{"compound": "InGaZnO4 (amorphous)", "system": "O atom (bonded to 2 Ga and 1 Zn; 3.91 Å from the defect) at an O vacancy (charge +2; the missing O was bonded to 2 Ga and 1 Zn; nearest metals Zn at 1.9 Å, Ga at 2.1 Å, Ga at 2.7 Å, In at 3.6 Å and Ga at 3.8 Å)", "method": "LAK on r2SCAN geometries", "remark": "such values missed their lab check; a learned potential made the glass; includes a lasting rearrangement of the glass", "¹⁷O QCC (C_Q) [MHz]": 4.24}
{"compound": "H at the (10-11)[1-210] symmetric tilt grain boundary in hcp Ru", "system": "interstitial, 2.53 solute atoms per nm²", "method": "r2SCAN + Landauer transport", "remark": "this method missed its lab check on pure metals' clean boundaries", "segregation-induced change in GB specific resistance [fΩ m²]": 0.019, "resistance-area product [fΩ m²]": 0.302, "⟨R⟩, average electron reflection probability [%]": 33.0, "Landauer conductance per unit cross-sectional area [×10¹⁵ S/m²]": 1.090}
{"compound": "amorphous In-Ga-Zn oxide (In:Ga:Zn = 2:2:1)", "system": "O atom (bonded to 3 In and 1 Ga; to 2 In and 1 Ga without the defect; 3.49 Å from the defect) at interstitial H (charge +1; as a hydroxyl; nearest metals Zn at 2.3 Å, In at 2.5 Å, Zn at 2.6 Å, In at 2.6 Å and In at 2.8 Å)", "method": "r2SCAN", "remark": "not checked against measurements; a learned potential made the glass; without the cell's charged background, about 0.2 eV higher per unit of positive charge; with the core hole its sign may differ", "initial-state O 1s binding energy relative to the average for oxygen in the defect-free film [eV]": 0.28, "defect-induced initial-state shift in the O 1s binding energy of the same atom [eV]": 0.65}
{"compound": "gaseous AuBr2⁻", "system": "singlet, anion of: gold dibromide", "method": "ωB97X-D3(BJ)", "harmonic vibrational frequency of mode 1 of 4 (ascending order) [cm⁻¹]": 70, "harmonic vibrational frequency of mode 2 of 4 (ascending order) [cm⁻¹]": 70, "harmonic vibrational frequency of mode 3 of 4 (ascending order) [cm⁻¹]": 205, "harmonic vibrational frequency of mode 4 of 4 (ascending order) [cm⁻¹]": 253}
{"compound": "interstitial carbon just below the silicon-terminated (111) surface of CoSi2", "system": "C coverage of 2.0 atoms/nm², most favorable site at most 2.58 Å beneath the surface", "method": "rev-vdW-DF2", "remark": "this method missed its lab check on pure metals; the thin clean slab is slightly more stable with its upper planes slid", "C absorption energy relative to CH4(g) − 2 H2(g) (negative if exothermic) [eV]": 2.93, "energy with respect to surface-adsorbed C [eV]": -0.31}
{"compound": "the aqueous conversion of [Co(NO3)2(H2O)3] (distorted pentagonal bipyramidal, quartet, ligand bound by 4 O) to [Co(NO3)2(H2O)3] (octahedral, quartet, ligand bound by 3 O)", "system": "ligand, in any protonation state: nitrate", "method": "PBE0-D3(BJ)/SMD//B3LYP-D4 with no outer waters", "remark": "not checked against measurements", "Gibbs energy change under standard-state conditions at 25 °C [kJ mol⁻¹]": -0.8}
{"compound": "clean W(110)", "system": "Mo(CO)6 adsorbed on a full inhibitor layer of methanethiol (bound by MeSH → CH3S* + ½ H2; 8.1 per nm²), slab cell with a surface area of 1.48 nm²", "method": "r2SCAN+rVV10", "shortest O–H distance between the molecule and an inhibitor (O in the molecule, H in the inhibitor) [Å]": 2.64, "elevation of the precursor's Mo above the highest non-hydrogen atom of the undisturbed layer [Å]": 4.2, "Bader net charge of the adsorbate [e]": -0.12}
{"compound": "single Ir adatom on Ir(111) under 3% biaxial compressive strain", "method": "transition-state theory on PBEsol with r2SCAN+rVV10's prefactor", "remark": "not checked against measurements", "jump rate per path along the easiest diffusion direction at 25 °C [s⁻¹]": 3.3e+06, "jump rate per path along the easiest diffusion direction at 100 °C [s⁻¹]": 4.8e+07, "jump rate per path along the easiest diffusion direction at 250 °C [s⁻¹]": 1e+09, "jump rate per path along the easiest diffusion direction at 400 °C [s⁻¹]": 5.5e+09}
{"compound": "wurtzite AlN co-doped with In (12.5% of cation sites) and Y (12.5% of cation sites)", "system": "zero pressure, one Al36In6Y6N48 SQS", "method": "r2SCAN+rVV10", "remark": "not checked against measurements", "a lattice parameter [Å]": 3.243, "lattice parameter c [Å]": 5.146}
{"compound": "reaction ZnCl(NH2)(g) + e⁻ → Zn(NH2)⁺(g) + Cl(g) + 2e⁻", "method": "CCSD(T)//ωB97X-D3(BJ)", "remark": "not checked against measurements", "thermochemical threshold Eth(0 K) [eV]": 12.61}
{"compound": "a free-standing (001) film of 6 cation layers cut from polar orthorhombic (Pca21) Hf0.5Zr0.5O2", "system": "polar axis c, Hf and Zr in alternate planes, with 1 H2O taken up on each face and 1 × (H⁺ taken off on the positive face and H⁺ added on the negative face) per 26 Å² cell", "method": "HSE06 on r2SCAN+rVV10 geometries", "remark": "not checked against measurements; sensitive to the arrangement of H; the k-mesh can miss a band edge", "electron affinity from the bulk CBM at the positive polar surface [eV]": 1.86, "Eea relative to the bulk conduction-band edge (negatively polarised face) [eV]": 0.74}
{"compound": "NH2-terminated α-cristobalite SiO2(101) (4.9 NH2/nm²)", "system": "RuO4 adsorbed, lateral cell area 1.63 nm², under 10 Pa of gas", "method": "transition-state theory on ωB97M-V//r2SCAN+rVV10", "remark": "not checked against measurements; the slab has a lower form; the surface is metastable, as it has a lower form", "log₁₀ of the equilibrium fractional surface coverage of the undissociated molecule at 250 °C, reactions excluded": -8.8}
{"compound": "zinc-blende GaAs", "space_group": "F-43m", "system": "Si on Ga's site next to a vacancy of As, net spin 0 μB at charge 0 and 1 μB at charge -1", "method": "DD-r2SCAN", "remark": "the same atoms are lower as another defect", "charge-state transition level (0/-) referenced to the VBM [eV]": 1.09, "charge-state transition level (0/-) under the CBM [eV]": 0.25}
{"compound": "4H-SiC(0001) that is otherwise covered with H", "system": "reaction CH3* → CH2* + H* (decomposition of an adsorbed fragment; the group's H moves to a surface Si atom that is two bonds from its site) at two neighbouring top atoms (Si-CH3 and bare Si), lateral cell area of 0.98 nm²", "method": "transition-state theory on ωB97M-V//r2SCAN+rVV10 with a CCSD(T) cluster correction", "remark": "r2SCAN+rVV10 missed its lab check on barriers", "base-10 logarithm of the barrier-crossing rate constant in s⁻¹ at 1100 °C": 7.8, "base-10 logarithm of the barrier-crossing rate constant in s⁻¹ at 1350 °C": 8.6, "base-10 logarithm of the barrier-crossing rate constant in s⁻¹ at 1600 °C": 9.2}
{"compound": "the reaction SiFI* → SiF* + I* on Si-terminated hexagonal MoSi2(10-11)", "method": "RPBE//rev-vdW-DF2", "remark": "the surface itself rearranges", "activation energy from the adsorbed reactant [eV]": 0.32}
{"compound": "c-elemental silicon", "system": "Fe_i–H_i complex, charge +1, spin 1, about Cs symmetry, nucleus: Si with 4 Si at 2.34 to 2.53 Å and 1 Fe at 2.35 Å, 2.35 Å from the atom with the most spin", "method": "HSE06", "site spin magnetisation (Voronoi-cell integration) [electrons]": -0.041, "net s-electron spin within the atom's projector augmented-wave sphere [electrons]": -0.008, "PAW-sphere p spin population of the atom [electrons]": -0.015, "atomic d spin population ρd (PAW sphere) [electrons]": -0.002}
{"compound": "alpha-trisilicon tetranitride", "system": "Cr_Si, 6c Wyckoff site, 4 N neighbors, mean distance 1.74 Å", "method": "DD-RSH-CAM", "shortest Cr–N separation, defect charge +1 [Å]": 1.78, "displacement of Cr from the lattice site in charge state +1 [Å]": 0.25, "shortest Cr–N separation, defect charge 0 [Å]": 1.78, "displacement of Cr from the lattice site in charge state 0 [Å]": 0.16, "shortest Cr–N separation, defect charge -1 [Å]": 1.87, "displacement of Cr from the lattice site in charge state -1 [Å]": 0.21}
{"compound": "Al3Sc (scandium trialuminide)", "space_group": "Pm-3m, no. 221", "system": "freestanding nanowire (growth direction [100], diameter 0.92 nm), 16 atoms per unit cell, composition Al12Sc4", "method": "RPBE on rescaled r2SCAN geometries", "DOS at EF [states/(eV atom)]": 0.393}
{"compound": "(111) surface of gold carrying 0.9 Br per nm² on the terrace", "system": "etch step *AuBr + *Br → AuBr2(g) (the Au is an adatom, and takes Br from the terrace), A = 1.16 nm² per surface cell", "method": "r2SCAN+rVV10", "remark": "not checked against measurements; a higher saddle may lie on the way", "activation energy [eV]": 0.05, "reverse barrier from the adsorbed products [eV]": 0.32}
{"compound": "a-In–Ga–Zn–O with cation ratio In:Ga:Zn = 4:1:1", "system": "In atom (bonded to 6 O; 3.78 Å from the defect) (the higher in shift of 2 such) at an O vacancy holding two H (charge +2; as one H on metal and a hydroxyl; the missing O was bonded to 2 In, 1 Ga and 1 Zn; nearest metals In at 1.6 Å, Ga at 2.4 Å, In at 2.5 Å, Zn at 2.8 Å and In at 3.7 Å)", "method": "r2SCAN", "remark": "not checked against measurements; a learned potential made the glass; without the cell's charged background, about 0.2 eV higher per unit of positive charge; with the core hole its sign may differ", "initial-state In 1s binding energy relative to the average for indium in the defect-free film [eV]": 0.43, "defect-induced initial-state shift in the In 1s binding energy of the same atom [eV]": 0.14}
{"compound": "isolated neutral O–S diatomic system", "system": "classical trajectories on the repulsive branch of the lowest potential curve found, at the stated c.m. energy", "method": "scalar-relativistic PBE0", "remark": "not checked against measurements", "momentum-transfer cross section at 100 eV [Å²]": 1.99, "momentum-transfer cross section at 300 eV [Å²]": 1.17, "momentum-transfer cross section at 1000 eV [Å²]": 0.483, "momentum-transfer cross section at 3000 eV [Å²]": 0.192}
{"compound": "monoclinic hafnium dioxide", "space_group": "P21/c, no. 14", "system": "Co_Hf, charge +2, spin 3/2, about C1 symmetry, nucleus: O with 1 Co at 1.84 Å and 2 Hf at 2.11 to 2.15 Å, 1.84 Å from the atom with the most spin", "method": "r2SCAN on HSE06 geometries", "remark": "a lower, rearranged state exists; the ground state is unsure; in a test radical the isotropic part was over 25% off the all-electron value", "isotropic ¹⁷O HFCC [MHz]": -3.57, "¹⁷O anisotropic HFCC A_aniso (A∥ = A_iso + 2A_aniso) [MHz]": 3.42}
{"compound": "Mg/Hf co-doped zinc-blende AlN (4.17% Mg and 4.17% Hf, as fractions of cation sites)", "system": "zero pressure, one Al44Mg2Hf2N48 SQS", "method": "HSE06 on r2SCAN+rVV10 geometries", "remark": "not checked against measurements", "energy relative to the wurtzite-type (B4) structure [meV per formula unit]": 70.6}
{"compound": "WSi2 (tungsten silicide)", "space_group": "I4/mmm, no. 139", "system": "self-supporting film (orientation (110), thickness 1.36 nm), 6-atomic-layer film with current flowing along [1-10] at 300 K", "method": "PBEsol + non-self-consistent spin-orbit coupling on rescaled r2SCAN geometries", "remark": "not checked against measurements", "ballistic conductance per unit width G/W [G₀/nm]": 7.21, "specific ballistic conductance Gb/A [×10¹⁵ S/m²]": 0.410, "ballistic conductance per area normalized to the bulk value": 3.11, "conductivity ratio σ/σ_bulk assuming equal, constant relaxation times": 1.34}
{"compound": "AlAs4In3", "space_group": "P-43m, no. 215", "system": "Zr_In, chemically ordered alloy", "method": "DD-RSH-CAM", "remark": "this method missed its lab check", "maximum stable charge state, q_max [e]": 1, "minimum stable charge q_min [e]": 0.00}
{"compound": "Al (aluminium)", "space_group": "Fm-3m, no. 225", "system": "freestanding nanowire (growth direction [111], diameter 0.59 nm), 12-atom repeat unit", "method": "r2SCAN", "remark": "partly reconstructed from the ideal cut", "mean bond-length relaxation (d_relaxed − d_ideal)/d_ideal from the ideal cut [%]": 3.6, "maximum internuclear distance across the wire [Å]": 5.3}
{"compound": "clean (110) surface of RuAl", "system": "surface Ru atom (bonded to 6 Al and 4 Ru, and to C and Ga of the adsorbate; 0.2 Å above the adsorbate-free surface's top heavy atom; one of 2 alike) beside intact adsorbed GaMe3, at a coverage of 1.00/nm²", "method": "PBEsol ΔSCF on r2SCAN+rVV10 geometries", "remark": "its lab check passed, but had no case like this; its calibration, in a metal, may not carry over; at best metastable, as a reacted form is lower", "Ru 3d5/2 XPS peak position on a Fermi-referenced binding-energy scale calibrated with one measured line [eV]": 278.81}
{"compound": "4L-WSe2 in the AbA-BcB-AbA-BcB configuration", "system": "registry given bottom first, anions in caps, symmetric dual-gate FET doping, electronic T = 300 K, frozen ions", "method": "LDA", "remark": "not checked against measurements", "fraction of the added charge held by layer 3 from the bottom with the stack doped to 1×10¹³ holes per cm²": 0.35, "fraction of the added charge held by layer 4 from the bottom with the stack doped to 1×10¹³ holes per cm²": 0.11, "fraction of the added charge held by layer 1 from the bottom with the stack doped to 0.3×10¹³ holes per cm²": 0.12, "fraction of the added charge held by layer 2 from the bottom with the stack doped to 0.3×10¹³ holes per cm²": 0.44, "fraction of the added charge held by layer 3 from the bottom with the stack doped to 0.3×10¹³ holes per cm²": 0.35, "fraction of the added charge held by layer 4 from the bottom with the stack doped to 0.3×10¹³ holes per cm²": 0.09}
{"compound": "Mg in place of one Pd atom 3.9 Å below the Pd(100) surface", "method": "BEEF-vdW on rescaled rev-vdW-DF2 geometries", "remark": "the same calculation in rev-vdW-DF2 missed its lab check on pure metals", "ΔE_sub (Mg from Mg(s), Pd to Pd(s)) [eV]": -2.16}
{"compound": "a Si dangling bond (backed by three O) near the interface of SiO2 on Si(001) (model 2)", "system": "2.6 Å into the amorphous SiO2 from interface 1, total charge 0, reaction: Si-H → bare Si + H on a nearby anion", "method": "r2SCAN", "remark": "one path at one site in one model; the products have a lower arrangement; only H's modes are counted; the same calculation in HSE06 missed its lab check", "vibrational zero-point term in the forward activation barrier for ¹H [eV]": -0.093, "ΔE_ZPE‡ (forward, D) [eV]": -0.066, "zero-point energy correction to the reverse barrier for hydrogen [eV]": -0.163, "zero-point vibrational energy correction to the reverse activation barrier, deuterium isotope [eV]": -0.115, "ZPE(final state) − ZPE(initial state), H isotope [eV]": 0.069, "change in reaction energy due to zero-point energy, deuterated [eV]": 0.049}
{"compound": "short-circuited metal-ferroelectric-metal capacitor of P4mm KNbO3(001) with SrO-terminated SrVO3(001) as the metal", "system": "17 cation planes thick, ending in NbO2, cubic perovskite SrVO3 strained to fit the film, abrupt single-domain model, at the interface that the polarization points toward", "method": "r2SCAN+rVV10", "remark": "not checked against measurements", "areal density of Nb(film)–Sr(electrode) contacts [per nm²]": 25.4, "shortest contact distance between film Nb and electrode Sr atoms [Å]": 3.50, "average Nb(film)–Sr(electrode) bond length [Å]": 3.50, "areal density of K(film)–Sr(electrode) contacts [per nm²]": 6.3, "shortest contact distance between film K and electrode Sr atoms [Å]": 4.08, "average K(film)–Sr(electrode) bond length [Å]": 4.08}
{"compound": "aqueous equilibrium [Al(C2O4)2(H2O)2]⁻ + C2O4²⁻ ⇌ [Al(C2O4)3]³⁻ + 2 H2O", "system": "ligand, in any protonation state: oxalate", "method": "PBE0-D3(BJ)/SMD//B3LYP-D4 with 12 explicit outer waters", "remark": "the same calculation in ωB97M-V/SMD missed its lab check; the method's mean absolute error on like measurements is 2.2 log units", "log10 of the complex formation constant at 25 °C": 3.3}